DFT results

## trigonal CaPb₂S₃ (space group P3̄m1)
DFT-HSE06 results
formation energy from the elements: -1.14 eV per atom

## Na6HgSn2 (space group C2/m)
BLYP results
remark: doubtful: it includes the strain energy of another functional's geometry
formation energy from the elements: -0.21 eV per atom

## cubic Pt₇Ni (space group Fm3̄m)
DFT-PBEsol results
formation energy from the elements: -0.02 eV per atom

## CsAcSe2 (space group P63/mmc)
DFT-HSE06 results
formation energy from the elements: -2.02 eV per atom

## monoclinic Y₅S₇ (space group C2/m)
GAM results
remark: doubtful: it includes the strain energy of another functional's geometry
formation energy from the elements: -1.66 eV per atom

## Cd4SnS2Se3 (space group R-3m)
DFT-PBEsol results
formation energy from the elements: -0.49 eV per atom

## monoclinic InGaCl₆ (space group C2)
vdW-DF2 results
formation energy from the elements: -1.22 eV per atom

## RhRu6 (space group R-3m)
PET-OMAD-S (machine-learned potential) results
formation energy from the elements: 0.10 eV per atom

## tetragonal MgAg₂SnSe₄ (space group I4̄2m)
DFT-PBEsol results
formation energy from the elements: -0.44 eV per atom

## trigonal HgSnSeTe (space group P3m1)
SCAN results
remark: doubtful: it includes the strain energy of another functional's geometry
formation energy from the elements: -0.13 eV per atom

## antifluorite Be₂C
DFT-PBEsol results
formation energy from the elements: -0.27 eV per atom
experimental value: formation enthalpy -27.06 kcal/mol, or -0.3911 eV/atom (298 K)

## monoclinic IrRhPt₄Al₈ (space group P2/m)
DFT-PBEsol results
formation energy from the elements: -1.00 eV per atom

## orthorhombic TiSi₂O₆ (space group C222)
MACE-MPA-0 (machine-learned potential) results
formation energy from the elements: -3.03 eV per atom

## tetragonal Sr₂Sn₂SeS₃ (space group I4/mmm)
DFT-PBEsol results
formation energy from the elements: -1.31 eV per atom

## orthorhombic Nb₂PtNi₃ (space group Pmm2)
RPA@r²SCAN results
formation energy from the elements: -0.34 eV per atom

## rhombohedral IrCu₅Al (space group R3m)
DFT-PBEsol results
formation energy from the elements: 0.01 eV per atom

## Sr2Pd4As3Bi (space group P-4m2)
DFT-PBEsol results
formation energy from the elements: -0.72 eV per atom

## tetragonal Li₂MgGeS₄ (space group I4̄)
PET-MAD-S 1.6 (machine-learned potential) results
formation energy from the elements: -1.23 eV per atom

## trigonal LaYSiN₂O₂ (space group P3m1)
DFT-r2SCAN results
formation energy from the elements: -2.18 eV per atom

## rhombohedral LuCuO₂ (space group R3̄m)
DFT-PBEsol results
formation energy from the elements: -2.37 eV per atom

## Ti2MnFeIr2Al2 (space group P-4m2)
DFT-HSE06 results
remark: doubtful: it includes the strain energy of another functional's geometry
formation energy from the elements: -0.65 eV per atom

## trigonal Au₃CuIn₂ (space group P3m1)
SevenNet-0 (machine-learned potential) results
remark: doubtful: it relaxed to a cell whose proportions differ from the given one's by over 8%
formation energy from the elements: 0.00 eV per atom

## Pd2Pt6In (space group Imm2)
DFT-HSE06 results
formation energy from the elements: -0.28 eV per atom

## monoclinic ZrV₃Co₄Ge₄ (space group Pm)
AM05 results
remark: doubtful: it includes the strain energy of another functional's geometry
formation energy from the elements: -0.47 eV per atom